| Crystal | Symmetry | System | Method | Remark | γ_surf [J m-2] |
|---|---|---|---|---|---|
| ScPtAgIn | F-43m, No. 216 | (110) surface plane, slab thickness = 4.7 Å | HSE06 | doubtful: it includes the strain energy of another functional's geometry | 1.09 |
| RbLi2BiCl6 | R-3, No. 148 | (11-20) surface plane, slab thickness = 9.9 Å | HISS | doubtful: it includes the strain energy of another functional's geometry | 0.16 |
| La2Sc2Sb2P | I4/mmm, No. 139 | (100) surface plane, slab thickness = 4.8 Å | PBEsol | - | 0.85 |
| YTi2Rh3 | P4/mmm, No. 123 | (101) surface plane, slab thickness = 8.8 Å | LDA | doubtful: it includes the strain energy of another functional's geometry | 2.24 |
| Pd6SiSb2 | P-62m, No. 189 | (10-10) surface plane, slab thickness = 12.1 Å | MACE-MPA-0 (machine-learned potential) | - | 0.80 |
| MgV5Ru6 | Immm, No. 71 | (001) surface plane, slab thickness = 12.6 Å | HSE12s | doubtful: it includes the strain energy of another functional's geometry | 2.97 |
| Pb4CdS3Se2 | I4mm | (100) surface, 8.4 Å film | r²SCAN | - | 0.25 |
| RbNbCl6 | R-3m, No. 166 | (11-20) surface plane, slab thickness = 14.4 Å | r²SCAN | - | 0.05 |
| W2IrRh | I4/mmm, No. 139 | (100) surface plane, slab thickness = 9.7 Å | HSE06 | doubtful: it includes the strain energy of another functional's geometry | 3.69 |
| Rh3Ni2CuAl6 | C2/m, No. 12 | (001) surface plane, slab thickness = 12.4 Å | HSE06 | doubtful: it includes the strain energy of another functional's geometry | 1.70 |
| BaNiO3 | P63mc, No. 186 | (11-20) surface plane, slab thickness = 5.6 Å | PET-OMat-S (machine-learned potential) | - | 0.85 |
| Fr2SnI4 | I4/mmm, No. 139 | (100) surface plane, slab thickness = 9.2 Å | HSE06 | - | 0.07 |
| Ti2As | I4/mmm, No. 139 | (001) surface plane, slab thickness = 14.1 Å | optB88-vdW | doubtful: it includes the strain energy of another functional's geometry | 1.75 |
| CoNi | R-3m | (10-11) surface, 8.5 Å film | N12 | doubtful: it includes the strain energy of another functional's geometry | 2.53 |
| MoRu6 | C2/m, No. 12 | (100) surface plane, slab thickness = 8.4 Å | r2SCAN+SOC | - | 3.13 |
| Zr4IrGa | I422, No. 97 | (100) surface plane, slab thickness = 13.2 Å | PBEsol | - | 2.10 |
| In4GaAs3Sb2 | R3m, No. 160 | (11-20) surface plane, slab thickness = 8.7 Å | PBEsol | - | 0.42 |
| Cs2PdAuO4 | Amm2, No. 38 | (010) surface plane, slab thickness = 7.8 Å | PBEsol | - | 0.17 |
| FeCo5 | P4/mmm, No. 123 | (110) surface plane, slab thickness = 5.2 Å | PET-OMat-S (machine-learned potential) | - | 2.60 |
| Zr2VN2 | C2/m, No. 12 | (110) surface plane, slab thickness = 8.2 Å | r2SCAN+SOC | doubtful: it includes the strain energy of another functional's geometry | 2.72 |
| TaWMoSi6 | I4mm | (110) surface, 9.1 Å film | MS-B86bl | doubtful: it includes the strain energy of another functional's geometry | 2.36 |
| HfZr2CN2 | I4/mmm, No. 139 | (110) surface plane, slab thickness = 11.4 Å | r²SCAN | - | 1.68 |
| Ti4VPd3 | P4/mmm, No. 123 | (110) surface plane, slab thickness = 6.1 Å | r²SCAN | - | 1.96 |
| V3Si2 | P4/mbm, No. 127 | (100) surface plane, slab thickness = 6.3 Å | r²SCAN | - | 2.84 |